Simulation summary

We ran PBEsol+D3(BJ) on TlLiKAs in R3m, rhombohedral and found that its bulk modulus is 27 GPa. When Mg2Hg2S3Te in R3m is calculated with MACE-MPA-0+D3(BJ) (machine-learned potential), the bulk modulus is 47 GPa. When Ca2AsH in P4/nmm, tetragonal is calculated with r2SCAN, the bulk modulus is 52 GPa. We ran HSE06 on RhPdP in P4/nmm (on the lattice of RhPdAs) and found that its bulk modulus is 100 GPa. When Pd2FeMn in I4/mmm, tetragonal is calculated with SevenNet-l3i5 (machine-learned potential) (remark: not the ground state), the bulk modulus is 164 GPa. We ran PBEsol on Mg2YTaO6 in R3 and found that its bulk modulus is 147 GPa. We ran MACE-MPA-0 (machine-learned potential) on Ga2In2PAsSb2 in Amm2, orthorhombic and found that its bulk modulus is 50 GPa. We ran r2SCAN on Sn2GaAu2 in Cmc2_1, orthorhombic and found that its bulk modulus is 71 GPa. When Sn3Ni2Co in P-3m1, trigonal is calculated with HSE06 (remark: doubtful: it relaxed to a cell whose proportions differ from the given one's by over 8%), the bulk modulus is 113 GPa. We ran rVV10 on Zr2I5Br in Amm2 and found that its bulk modulus is 17 GPa. When Ga3NbHf4 in I4/mmm, tetragonal is calculated with MACE-MPA-0 (machine-learned potential), the bulk modulus is 141 GPa. When Sb4TeSe3Cl4 in P3m1 is calculated with rVV10, the bulk modulus is 27 GPa.